With r2SCAN+rVV10, we obtain for triclinic C$_{14}$H$_{10}$N$_4$O$_4$ in P$\bar{1}$, No. 2 (at a pressure of 1.5 GPa) a theoretical energy band gap of 2.7 eV.